First-principles data

* CO on hydroxyl-covered β-Ga2O3(010), terminal OH density 5.8 nm⁻², bridging OH density 5.8 nm⁻², non-dissociative adsorption, θ = 0.73 nm⁻²: r²SCAN+rVV10 shortest C_ads–Ga_surf bond distance 2.43 angstrom, largest adsorption-induced change in C-O bond length -0.001 angstrom
* AlMe3 adsorbed on GaN(0001), with H on three in four of the top Ga atoms, non-dissociative adsorption, θ = 0.95 nm⁻²: r²SCAN+rVV10 (remark: the slab has an unscreened polarization field; a bond of the surface opens) shortest C_ads–Ga_surf bond distance 2.21 angstrom, shortest Al_ads–H_surf bond distance 1.71 angstrom, largest adsorption-induced change in Al-C bond length 0.085 angstrom